formula & case & method & avg. transverse strain ε_T [%] \\
\hline
rhombohedral BN & [11-20] axis strained uniaxially by +2% & r²SCAN+rVV10 & -0.211 \\